Computed values

[r²SCAN] hcp La (P63/mmc), -1.6% biaxial strain in the (0001) plane: lowest optical phonon at the zone centre (negative if imaginary) = 28.27 cm⁻¹
[r²SCAN] GeS, sheet (remark: doubtful): electron effective mass = 0.59 m_e
[LDA] Al3 As6 Ga2 In1 (Pm): theoretical smallest direct gap = 0.767 eV
[GGA-PBEsol] S4 Sn1 V1 (Cmmm): volume = 20.2 Å³/atom